Simulation summary

We ran DFT (PBEsol) on monoclinic Ba$_9$Nb$_5$Mo$_7$O$_{36}$ in No. 5 and found that its net moment is 0.00 μB/atom.
We ran r2SCAN meta-GGA on VFeAl in Imma and found that its net moment is 0.00 μB/atom.
We ran r2SCAN+rVV10 on orthorhombic RuAs in No. 62 and found that its net moment is 0.00 μB/atom.
When monoclinic Ga$_3$AlO$_6$ in No. 8 is calculated with r2SCAN meta-GGA, the net moment is 0.00 μB/atom.
We ran r2SCAN meta-GGA on trigonal Sc$_4$Ti$_2$O$_3$N$_3$ in No. 164 and found that its net moment is 0.00 μB/atom.
When orthorhombic NdMnN$_2$ in No. 59 is calculated with r2SCAN meta-GGA (remark: 4f moments left out), the net moment is 0.00 μB/atom.
We ran r2SCAN+rVV10 on PtOF2 in Cmmm and found that its net moment is 0.00 μB/atom.
When tetragonal Ag$_2$CdSiS$_4$ in No. 121 is calculated with r2SCAN+rVV10, the net moment is 0.00 μB/atom.
We ran r2SCAN meta-GGA on rhombohedral TlTe$_2$ in No. 166 and found that its net moment is 0.00 μB/atom.
We ran r2SCAN meta-GGA on hexagonal Ta$_6$Mo$_{12}$Ga$_5$AlB$_{24}$ in No. 189 and found that its net moment is 0.00 μB/atom.
We ran r2SCAN+rVV10 on triclinic Ga$_2$Sn$_2$O$_3$ in No. 1 and found that its net moment is 0.00 μB/atom.
When cubic CuTa$_2$Se$_4$ in No. 216 is calculated with r2SCAN+rVV10, the net moment is 0.00 μB/atom.
We ran r2SCAN+U on monoclinic Ti$_3$SiO$_6$ in No. 5 and found that its net moment is 0.00 μB/atom.
We ran r2SCAN meta-GGA on tetragonal ZrIn$_2$ in No. 141 and found that its net moment is 0.00 μB/atom.
When trigonal CuInXeBr$_4$ in No. 147 is calculated with r2SCAN+rVV10, the net moment is 0.00 μB/atom.
When monoclinic Er(OH)Se in No. 14 is calculated with r2SCAN+rVV10 (remark: 4f moments left out), the net moment is 0.00 μB/atom.
We ran r2SCAN meta-GGA on BaSb2 in P21/c and found that its net moment is 0.00 μB/atom.
We ran r2SCAN meta-GGA on FeN in P42/mnm and found that its net moment is 0.00 μB/atom.
When trigonal Mo$_2$S$_7$ in No. 143 is calculated with r2SCAN+rVV10, the net moment is 0.00 μB/atom.
When hexagonal Ba$_3$ZrO$_5$ in No. 194 is calculated with r2SCAN meta-GGA, the net moment is 0.00 μB/atom.
We ran r2SCAN meta-GGA on Al2Ge in Imma and found that its net moment is 0.00 μB/atom.
When trigonal AuSn$_5$Ge in No. 156 is calculated with r2SCAN meta-GGA, the net moment is 0.00 μB/atom.
When monoclinic Y$_2$MnBBi in No. 5 is calculated with r2SCAN+rVV10 (remark: the magnetic order is undecided), the net moment is 0.22 μB/atom.
We ran r2SCAN meta-GGA on BaNb2Co2As4 in P21/m (remark: the magnetic order is undecided) and found that its net moment is 0.00 μB/atom.